Q: What does PBEsol + Landauer transport give for the bcc Mo(110) / D513 Pd2Al3(11-20) junction (layers listed bottom to top, 11:2 commensurate supercell, up to 0.6% strain, close-packed directions misaligned by 8° between successive crystals) (remark: the same calculation in r2SCAN missed its lab check on sharp joins of pure metals; an idealized interface)?
A: The area-normalized resistance is 2.34 fΩ m², the mean electron reflectance for upward incidence from the lower Mo is 77.2 %, the mean electron reflection probability, upper Pd2Al3 side is 50.4 % and the Landauer conductance per unit area is 0.2731 ×10¹⁵ S/m².